formula & symmetry & system & method & result \\
\hline
monoclinic CO$_4$Zr & C2 & - & r2SCAN+rVV10 & density ρ 3.70 g/cm³; energy above the convex hull of competing phases 43 meV/atom; cohesive energy (E$_{coh}$) 6.73 eV atom⁻¹ \\
Sn4Ge & Imma & (103) surface & r²SCAN & surface energy σ 0.79 J/m2 \\